Calculated properties

At the BLYP level, Pb<sub>3</sub>HfF<sub>10</sub> in Pmmm shows a CBM effective mass of 0.47 m₀.
According to r2SCAN+rVV10, PbGe2Te2Se in P1 has a CBM effective mass of 0.28 m₀.
At the DFT (PBE) level, a free-standing 2D crystal of PbBr<sub>2</sub> (lead(II) bromide) shows a CBM effective mass of 0.33 m₀.
According to GLLB-SC, a free-standing 2D crystal of ZrSnS<sub>4</sub> (strained +1% along both in-plane axes) has a CBM effective mass of 0.36 m₀.
At the DFT (PBE) level, ordered Sn<sub>0.5</sub>Ge<sub>0.5</sub>N in Ima2 (-3% biaxial strain parallel to (010)) shows a CBM effective mass of 0.27 m₀.
According to DFT-LDA, ordered GaTe<sub>0.5</sub>Se<sub>0.25</sub>S<sub>0.25</sub> in P3m1 (remark: doubtful: the gap is so narrow that the bands may be inverted) has a CBM effective mass of 0.12 m₀.
At the r2SCAN meta-GGA level, ordered Mg<sub>0.6</sub>Zn<sub>0.4</sub>O in R-3m ((0001) biaxial strain, ε<sub>∥</sub> = -4.5%, ε<sub>⊥</sub> = 0) shows a CBM effective mass of 0.39 m₀.
According to DFT-LDA, Sb<sub>2</sub>Se<sub>3</sub> (antimony triselenide) in Pnma (ε_[010] = +0.75%, uniaxial) (remark: doubtful) has a CBM effective mass of 0.17 m₀. Experiment gives unstrained Sb2Se3 (Pnma) an electron mass of 2.2 m_e.
At the revPBE+D3(BJ) level, lonsdaleite (C) in P63/mmc shows a CBM effective mass of 0.36 m₀. When C (diamond, Fd-3m) is measured, the electron mass is 0.386 m_e (single crystal, conductivity, time-resolved cyclotron resonance).
According to DFT (PBEsol), SnC<sub>2</sub>O<sub>6</sub> in C222 has a CBM effective mass of 0.65 m₀.
At the PBE+D3(BJ)-ATM level, ordered In<sub>0.25</sub>Ga<sub>0.25</sub>Al<sub>0.5</sub>N in P-6m2 shows a CBM effective mass of 0.17 m₀.
According to DFT (PBE), Ba4PbHf5O15 in P4/mmm has a CBM effective mass of 1.00 m₀.
According to SCAN, ScInO3 in R-3c has a CBM effective mass of 0.36 m₀.
At the GFN1-xTB (tight binding) level, Mo4S5Se3 in Pm (+0.8% biaxial strain in the (001) plane) shows a CBM effective mass of 0.83 m₀.
According to DFT (PBEsol), Pb3SnTi2O9 in Cmmm (remark: doubtful) has a CBM effective mass of 1.17 m₀.
According to rSCAN, ScSi2TaO8 in I-4m2 (+1.5% biaxial strain in the (110) plane, other dimensions held) (remark: doubtful) has a CBM effective mass of 1.75 m₀.
According to DFT (PBEsol), a free-standing 2D crystal of SnO<sub>2</sub> (stannic oxide) (uniaxial strain of +2% in the sheet plane, transverse to the shortest primitive vector, no Poisson relaxation) has a CBM effective mass of 0.35 m₀.
At the DFT (PBE) level, Ba<sub>2</sub>ZrPbO<sub>6</sub> in P4/mmm (remark: doubtful: the gap is so narrow that the bands may be inverted) shows a CBM effective mass of 0.18 m₀.
At the vdW-DF-C09 level, InSb<sub>3</sub>Se<sub>6</sub> in R3m (remark: doubtful: the gap is so narrow that the bands may be inverted) shows a CBM effective mass of 0.34 m₀.
According to DFT (PBEsol), YGaScN3 in Cm has a CBM effective mass of 0.46 m₀.
At the LAK level, ordered Mg<sub>0.5</sub>Zn<sub>0.5</sub>Se in Cm (-1.6% biaxial strain parallel to (100)) shows a CBM effective mass of 0.20 m₀.
At the WC level, HfZr<sub>2</sub>SiO<sub>8</sub> in I-4 (external pressure of 5 GPa) (remark: doubtful) shows a CBM effective mass of 2.58 m₀.
According to GFN1-xTB (tight binding), GeC<sub>7</sub> in P-43m (-0.5% biaxial strain parallel to (001)) has a CBM effective mass of 0.57 m₀.
According to PBE+D3(BJ), LiInSe<sub>2</sub> (lithium indium selenide) in P3m1 (remark: doubtful: the gap is so narrow that the bands may be inverted) has a CBM effective mass of 0.10 m₀.